Formula & Case & Method & Remark & Shortest bond length Ir-Ir [Å] & Longest bond length Ir-Ir [Å] & Bond length Ir-S (to the adsorbate) [Å] \\
\hline
bare Ir(111) & surface Ir atom (bonded to 9 Ir, and to S of the adsorbate; 0.1 Å above the adsorbate-free surface's top heavy atom; one of 3 alike) beside reacted SF4 (split into F3S (on Ir) and F (on Ir)), coverage 0.98 per nm² & r2SCAN+rVV10 & other products may be lower & 2.69 & 2.75 & 2.34 \\